Simulation summary

Q: What does r²SCAN+U give for Li2BaMnV2O8 (space group #147)?
A: The MFP above which phonons contribute half of κL at 300 K from the Boltzmann transport equation with r²SCAN+U is 22.8 nm and the Γ_4ph/Γ_total of heat-carrying phonons at 300 K (r2SCAN+U, BTE) is 8.0 %.